[DFT-r2SCAN] Ba(OH)Cl [Pnma, #62]: specific heat at constant volume at 298 K = 0.410 J/(g K)
[r2SCAN+rVV10] demicheleite-(Br) (BiSBr) [Pnma]: specific heat at constant volume at 298 K = 0.222 J/(g K)
[DFT-r2SCAN] LiSr2Be(B2O5)(BO3) [P21/c, #14]: specific heat at constant volume at 298 K = 0.655 J/(g K)
[r2SCAN+rVV10] In(TeO3)F [P21/c, #14]: specific heat at constant volume at 298 K = 0.384 J/(g K)
[DFT-r2SCAN] ordered BaHf0.5Zr0.5N2 [P4mm, #99]: specific heat at constant volume at 298 K = 0.273 J/(g K)
[r2SCAN+rVV10] NaI·2H2O [P-1, #2]: specific heat at constant volume at 298 K = 0.679 J/(g K)
[r2SCAN+rVV10] C4H7ClN2Na2O4S [Imma, #74]: specific heat at constant volume at 298 K = 1.04 J/(g K)
[DFT-r2SCAN] LiSrSbS3 [P21/c, #14]: specific heat at constant volume at 298 K = 0.444 J/(g K)
[DFT-r2SCAN] YNbO4 [P2/c]: specific heat at constant volume at 298 K = 0.460 J/(g K)
[r2SCAN+rVV10] galenobismutite (PbBi2S4): specific heat at constant volume at 298 K = 0.221 J/(g K)
[r2SCAN+rVV10] Ba6Te3Se2S [C2/m, #12]: specific heat at constant volume at 298 K = 0.210 J/(g K)
[DFT-r2SCAN] SmCuS2 [P21/c, #14]: specific heat at constant volume at 298 K = 0.334 J/(g K)
[DFT-r2SCAN] AgBO2 [Cc, #9]: specific heat at constant volume at 298 K = 0.426 J/(g K)
[DFT-r2SCAN] AgHfSi2O7 [C2]: specific heat at constant volume at 298 K = 0.416 J/(g K)
[r2SCAN+rVV10] HgZnTe2 [Pna21]: specific heat at constant volume at 298 K = 0.186 J/(g K)
[DFT-r2SCAN] Tl2CrO4 [C2/m, #12]: specific heat at constant volume at 298 K = 0.265 J/(g K)